Computed values

PET-OMat-S (machine-learned potential) run on silver monohydride in P3m1, trigonal, neutral V_H, 36-atom supercell, H-rich conditions finished: defect formation enthalpy ΔH_f = -0.10 eV
PW91 run on RuCu2Al6 in P-3m1, trigonal, neutral Al_Ru, 36-atom supercell, elemental reference states (remark: doubtful: it includes the strain energy of another functional's geometry) finished: defect formation enthalpy ΔH_f = 1.32 eV
SevenNet-0 (machine-learned potential) run on ZnGa6SiN8 in P-42m, tetragonal, neutral V_N (next to 3 Ga and 1 Si), 32-atom supercell, elemental reference states finished: defect formation enthalpy ΔH_f = 4.34 eV
DFT (PBEsol) run on potassium iodide in Fm-3m, cubic, neutral V_K, 32-atom supercell, K-rich conditions finished: defect formation enthalpy ΔH_f = 4.29 eV
SevenNet-l3i5+D3(BJ) (machine-learned potential) run on AlInO3 in R3c, rhombohedral, neutral V_Al, 40-atom supercell, elemental reference states finished: defect formation enthalpy ΔH_f = 11.67 eV
DFT (PBE) run on HfTa3C4 in Pm-3m, cubic, neutral V_Ta, 32-atom supercell, elemental reference states (remark: doubtful) finished: defect formation enthalpy ΔH_f = 4.51 eV
rev-vdW-DF2 run on TiSnSe2Te2 in Pm, monoclinic, neutral Sn_Ti, 24-atom supercell, elemental reference states finished: defect formation enthalpy ΔH_f = 2.16 eV
MACE-MPA-0 (machine-learned potential) run on ordered KTa0.5Nb0.5O3 in Fm-3m, cubic, neutral V_K, 30-atom supercell, elemental reference states finished: defect formation enthalpy ΔH_f = 3.59 eV
PW91 run on Ge3Si11 in Cm, monoclinic, neutral V_Ge (site 1 of 3), 56-atom supercell, Ge-rich conditions (remark: doubtful: it includes the strain energy of another functional's geometry) finished: defect formation enthalpy ΔH_f = 3.08 eV
PET-OMat-S (machine-learned potential) run on WSeTe in P-6m2, hexagonal, neutral W_i, 24-atom supercell, elemental reference states (remark: doubtful: it includes the strain energy of another functional's geometry) finished: defect formation enthalpy ΔH_f = 4.63 eV
DFT (r2SCAN) run on Cr2VO4 in Fd-3m, cubic, neutral Vac_O, 28-atom supercell, elemental reference states (remark: doubtful: it includes the strain energy of another functional's geometry) finished: defect formation enthalpy ΔH_f = 5.23 eV
DFT (LDA) run on WSSe in P-6m2, hexagonal, neutral V_W (next to 6 S), 24-atom supercell, elemental reference states (remark: doubtful: it includes the strain energy of another functional's geometry) finished: defect formation enthalpy ΔH_f = 6.46 eV
DFT (PBEsol) run on MnPd2 in Pnma, orthorhombic, neutral V_Pd (site 1 of 2), 24-atom supercell, Mn-rich conditions finished: defect formation enthalpy ΔH_f = 1.62 eV
MACE-MPA-0+D3(BJ) (machine-learned potential) run on cristobalite-type boron arsenate, neutral V_B, 30-atom supercell, elemental reference states finished: defect formation enthalpy ΔH_f = 10.44 eV
DFT (PBEsol) run on Be2ZnCd3Te6 in P1, neutral Te vacancy (site 4 of 6), 36-atom cell, from the pure elements finished: defect formation enthalpy ΔH_f = 2.91 eV
PBE+D3(BJ) run on NbSSe in P-6m2, hexagonal, neutral V_Nb (next to 6 Se), 24-atom supercell, elemental reference states finished: defect formation enthalpy ΔH_f = 4.26 eV